Cs2CdF4 [I4/mmm] was studied in GGA-PBE, where its elastic stiffness c44 equals 9.48 GPa, its Poisson's ratio (Hill) equals 0.314, its speed of sound (longitudinal, polycrystalline) equals 3.198 km s⁻¹, its transverse sound velocity vt of the polycrystalline aggregate equals 1.664 km s⁻¹ and its Debye temperature ΘD from the average sound velocity equals 196.9 K.

GeSi3C3Sn [P3m1] was studied in PET-OMat-S (machine-learned potential), where its elastic stiffness c44 equals 76.83 GPa.

Hf2TaC3 [I4/mmm] was studied in MACE-MPA-0 (machine-learned potential), where its elastic stiffness c44 equals 212.5 GPa.

Within GGA-PBEsol, HgZn2SeTe2 [P3m1] (remark: doubtful) is found to have an elastic stiffness c44 of 17.23 GPa, a Poisson's ratio (Hill) of 0.354, a speed of sound (longitudinal, polycrystalline) of 3.296 km s⁻¹, a transverse sound velocity vt of the polycrystalline aggregate of 1.566 km s⁻¹ and a Debye temperature ΘD from the average sound velocity of 172.5 K.

Within PET-OMat-S (machine-learned potential), CoNiGe2Si2 [R-3m] is found to have an elastic stiffness c44 of 40.09 GPa.

Within MEAM (force field), MnFeCo [P3m1] is found to have an elastic stiffness c44 of 45.05 GPa, a Poisson's ratio (Hill) of 0.356, a speed of sound (longitudinal, polycrystalline) of 5.566 km s⁻¹, a transverse sound velocity vt of the polycrystalline aggregate of 2.630 km s⁻¹ and a Debye temperature ΘD from the average sound velocity of 388.4 K.

HfNb2CN2 [P-3m1] was studied in MACE-MPA-0 (machine-learned potential), where its elastic stiffness c44 equals 151.5 GPa.

Within PET-MAD-S 1.6+D3(BJ) (machine-learned potential), Ga5As4Sb [R3m] is found to have an elastic stiffness c44 of 34.59 GPa.

Within MACE-MPA-0 (machine-learned potential), Fe2CoNi [P4/mmm] is found to have an elastic stiffness c44 of 95.52 GPa.

Within PET-MAD-S 1.6 (machine-learned potential), Lu3Sc2N5 [R-3m] is found to have an elastic stiffness c44 of 158.5 GPa.

PbZnSSe [P3m1] was studied in MACE-MPA-0+D3(BJ) (machine-learned potential), where its elastic stiffness c44 equals 3.60 GPa and its Poisson's ratio (Hill) equals 0.310.

Within PET-OMAD-S (machine-learned potential), SnSi2Ge3 [P3m1] is found to have an elastic stiffness c44 of 26.75 GPa.